Calculated properties

At the rSCAN level, ScIr3Al2 (space group P4/mmm) (remark: doubtful: it includes the strain energy of another functional's geometry) shows a ΔE_f of -1.02 eV atom⁻¹.
According to optPBE-vdW, Zr3TiV2C6 (space group P3m1) has a ΔE_f of -0.74 eV atom⁻¹.
According to LAK, KMgP (space group P4/nmm) (remark: doubtful: it includes the strain energy of another functional's geometry) has a ΔE_f of -0.79 eV atom⁻¹.
According to DFT (r2SCAN), CaAg2Se4 (space group I4_1/a) has a ΔE_f of -0.60 eV atom⁻¹.
According to MS-PBEl, HfTiMnPd (space group P4mm) has a ΔE_f of -0.50 eV atom⁻¹.
At the optB88-vdW level, YTiIr2Al (space group I-4m2) shows a ΔE_f of -0.94 eV atom⁻¹.
At the r²SCAN+D4 level, InHOSe (space group P2_1/m) (remark: doubtful: it includes the strain energy of another functional's geometry) shows a ΔE_f of -1.09 eV atom⁻¹.
According to DFT (r2SCAN), BaIrAs2 (space group R-3m) has a ΔE_f of -0.79 eV atom⁻¹.
According to MACE-MPA-0 (machine-learned potential), Mg4Cu4AsP3 (space group I4mm) has a ΔE_f of -0.40 eV atom⁻¹.
At the MACE-MPA-0 (machine-learned potential) level, MgYSn2 (space group P4/mmm) shows a ΔE_f of -0.51 eV atom⁻¹.
According to rev-vdW-DF2, Sr2Zn2In2GaSn3 (space group C2) (remark: doubtful: it includes the strain energy of another functional's geometry) has a ΔE_f of -0.34 eV atom⁻¹.
According to PET-OMat-S (machine-learned potential), Li2SrS2 (space group P-3m1) has a ΔE_f of -1.66 eV atom⁻¹.
At the DFT-PBEsol level, ScZrRu2 (space group P4/mmm) shows a ΔE_f of -0.63 eV atom⁻¹.
At the hybrid DFT (HSE06) level, zircon-type ScVO4 (space group I4_1/amd) (remark: doubtful: it includes the strain energy of another functional's geometry) shows a ΔE_f of -3.05 eV atom⁻¹.
At the hybrid DFT (HSE06) level, NbVW (space group Imma) shows a ΔE_f of -0.11 eV atom⁻¹.
At the hybrid DFT (HSE06) level, ordered Rb0.8K0.2H (space group R-3m) shows a ΔE_f of -0.19 eV atom⁻¹.
At the DFT (r2SCAN) level, YScAu4 (space group C2/m) shows a ΔE_f of -0.90 eV atom⁻¹.
At the MACE-MPA-0 (machine-learned potential) level, ordered GaP0.6As0.4 (space group C2) shows a ΔE_f of -0.41 eV atom⁻¹.
According to hybrid DFT (HSE06), La2Bi2O4SeS (space group Pm) has a ΔE_f of -2.07 eV atom⁻¹.
At the WC level, TaAgInSn (space group Pmmm) (remark: doubtful: it includes the strain energy of another functional's geometry) shows a ΔE_f of 0.23 eV atom⁻¹.
According to revTPSS, Pb5CdS6 (space group C2/m) (remark: doubtful: it includes the strain energy of another functional's geometry) has a ΔE_f of -0.55 eV atom⁻¹.
According to hybrid DFT (HSE06), Sc2HfZrTi4Sb4 (space group Amm2) has a ΔE_f of -0.75 eV atom⁻¹.
At the SevenNet-0 (machine-learned potential) level, Nd2AuZnSi2 (space group P-6m2) shows a ΔE_f of -0.74 eV atom⁻¹.
At the DFT (r2SCAN) level, RbScIn2I6 (space group R3) shows a ΔE_f of -1.25 eV atom⁻¹.
At the r²SCAN+D3(BJ) level, Nb2S3Se (space group Pm) shows a ΔE_f of -1.21 eV atom⁻¹.
At the DFT-PBEsol level, MgIn2SiO6 (space group R-3) shows a ΔE_f of -2.19 eV atom⁻¹.
At the RPA@r²SCAN level, RbCdIrH6 (space group F-43m) shows a ΔE_f of -0.02 eV atom⁻¹.
According to optB88-vdW, LaZnAs (space group P63/mmc) has a ΔE_f of -0.83 eV atom⁻¹.
At the PET-OMAD-S (machine-learned potential) level, Ga3AsSb2 (space group P3m1) shows a ΔE_f of -0.16 eV atom⁻¹.
According to BEEF-vdW, CaLa2Ga3 (space group P4/mmm) has a ΔE_f of -0.53 eV atom⁻¹.
At the PET-OMAD-S (machine-learned potential) level, In2AlP2As (space group I-4m2) shows a ΔE_f of -0.30 eV atom⁻¹.
According to DFT-PBEsol, CdMgPtSb (space group F-43m) has a ΔE_f of -0.14 eV atom⁻¹.